Calculated properties

Q: What does MS0 give for Si5 Zr3 [P-62m]?
A: The formation enthalpy is -0.42 eV atom⁻¹.

Q: What does DFT (PBEsol) give for Rh1 Sr1 Zn1 [P-6m2]?
A: The formation enthalpy is -0.26 eV atom⁻¹.

Task: estimate the GW (G0W0 from HSE06) result for In3Ga2P2Sb3 [C2] (+1.6% biaxial strain in the (010) plane).
Answer: calculated band gap 0.82 eV

Task: estimate the PET-OMAD-S+D3(BJ) (machine-learned potential) result for As2 S6 Ti1 [R3] (ε_biax = +1.5% in the (0001) plane) (remark: without LO-TO splitting).
Answer: highest-frequency Γ mode without LO–TO splitting 404 cm^-1

Task: estimate the PET-OMAD-S (machine-learned potential) result for MgY3Si2 [P4/mmm].
Answer: atomic volume 22.6 Å^3/atom

Q: What does DFT (PBEsol) give for B2 Co2 Mn1 Ni1 [Fmm2] ([001], [100] shear strain component = +2.25%)?
A: The density of states within about 0.2 eV of the Fermi energy is 0.996 states/eV per atom, the spin polarisation near the Fermi level is -40.19 %, the maximum spin magnetic moment on a single atom is 2.299 μB, the ΔE vs. the undeformed cell is 1.615 meV/atom and the tangential stress is 2.681 GPa.

Q: What does DFT (PBEsol) give for Cd1 Mg2 Se1 Te3 Zn1 [Amm2]?
A: The transverse sound velocity v_t of the polycrystalline aggregate is 1.773 km s⁻¹ and the θ_D from the mean sound velocity is 189.9 K.

Task: estimate the PET-OMat-S (machine-learned potential) result for GdZn2Al2 [I4/mmm].
Answer: formation enthalpy -0.42 eV atom⁻¹

Task: estimate the HISS result for Cr2 O1 [P-3m1] (in the unit cell of V2O).
Answer: net magnetic moment μ 1.46 μ_B/atom

Task: estimate the r2SCAN meta-GGA result for rutile VO2 [P42/mnm] (+2% uniaxial strain along [110], other dimensions held).
Answer: density of states within about 0.2 eV of the Fermi energy 0.467 states/eV per atom, spin polarisation near the Fermi level 100 %, maximum spin magnetic moment on a single atom 0.997 μB, ΔE vs. the undeformed cell 5.926 meV/atom and tension-positive uniaxial stress 9.353 GPa

Task: estimate the r²SCAN+D3(BJ) result for Mo3 S4 Se4 Ta1 [P3m1].
Answer: atomic volume 19.5 Å^3/atom

Task: estimate the LMBJ result for B3N2As [I-4m2].
Answer: calculated lowest direct band-gap energy E_dir 1.836 eV